First-principles data

Calculations on thermal ALD of Rh on Rh(111) from [RhCl(PF3)2]2, then Si2H6 (doses: 10 Pa for 2 s then 100 Pa for 10 s, with 5 s purges) with a mean-field microkinetic model on optB88-vdW//rev-vdW-DF2 (worse than guessing on published processes) (remark: this model missed its lab check; some by-products' volatility is assumed; self-limited growth, with solid Rh5Si3 favoured) yield a net Rh GPC at 100 °C of 28 atoms/nm².